{"compound": "hydrogen-terminated silicon (110) surface with one H on each topmost atom", "system": "recoil ejection of H from the surface, H recoil at polar 50° from the outward normal, random open azimuth, H outermost with 1 H-Si bond to the surface, 1.25 nm² slab cell, 0 K", "method": "DFT (r2SCAN)", "remark": "Bader's method divides the host's own bonds unreliably", "average Bader charge on the bonded Si neighbours prior to recoil [e]": 0.54}